Calculated properties

Formula, Space group, Case, Theory, min. Ta-N distance at max. stress (neighbors defined at zero strain) [Å], Length of the longest original Ta–N bond at the stress maximum [Å]
TaN, P-6m2, "WC-type structure, in shear on (10-10) along [-12-10], other stresses relaxed", r²SCAN, 2.13, 2.35